{"formula": "SrRhAs", "sg": "P63/mmc", "case": "(11-20) surface, 8.3 Å film", "xc": "r2SCAN", "WF [eV]": 3.43}
{"formula": "(10-10) RuIr3 surface", "sg": "P63/mmc", "case": "9.4 Å thick film", "xc": "HSE06", "WF [eV]": 5.47}
{"formula": "TaS5", "sg": "P21/m", "case": "atomically thin sheet, number of layers: 2", "xc": "HSE06+D3(BJ)", "remark": "doubtful", "WF [eV]": 4.90}
{"formula": "PdAuIn", "sg": "R-3m", "case": "(11-20) surface, 6.6 Å film", "xc": "r2SCAN+SOC", "WF [eV]": 4.53}
{"formula": "(100) ZrPt7Ge2 surface", "sg": "I4/mmm", "case": "8.0 Å thick film", "xc": "PBEsol", "WF [eV]": 4.97}
{"formula": "Nb2Ti3C5", "sg": "C2/m", "case": "(100) surface, 13.3 Å film", "xc": "r2SCAN", "WF [eV]": 3.88}
{"formula": "NbMoS2Se2", "sg": "Cm", "case": "atomically thin sheet, 1-layer", "xc": "HSEsol", "remark": "doubtful", "WF [eV]": 5.80}
{"formula": "Zr5CN4", "sg": "Immm", "case": "(010) surface, 9.1 Å film", "xc": "r2SCAN", "WF [eV]": 2.17}
{"formula": "Hf2Ni2Zn3", "sg": "C2/m", "case": "(100) surface, 4.1 Å film", "xc": "optPBE-vdW", "WF [eV]": 3.89}
{"formula": "Ru2AlP", "sg": "Cmcm", "case": "(100) surface, 7.7 Å film", "xc": "PBEsol", "WF [eV]": 4.36}
{"formula": "Ti2MoAl3", "case": "slab model of the (100) surface, approximately 8 Å thick, indexed in the ordered unit cell, with Ge on the outermost Al sites", "xc": "LDA", "WF [eV]": 3.86}
{"formula": "(100) HoRu2Ge2 surface", "sg": "I4/mmm", "case": "4.2 Å thick film", "xc": "PBEsol", "WF [eV]": 4.43}
{"formula": "(10-10) SrCu3Si2 surface", "sg": "P63/mmc", "case": "10.4 Å thick film", "xc": "HSE06", "WF [eV]": 3.88}
{"formula": "(100) LaMnRuP2 surface", "sg": "I-4m2", "case": "8.0 Å thick film", "xc": "PBEsol", "WF [eV]": 3.81}
{"formula": "La6GaSn2", "case": "slab model of the (10-10) surface, approximately 7 Å thick, indexed in the ordered unit cell, with Sc on the outermost La sites", "xc": "LDA", "WF [eV]": 3.52}
{"formula": "(100) PtSnTe surface", "sg": "Pca21", "case": "9.7 Å thick film", "xc": "PBEsol", "WF [eV]": 4.57}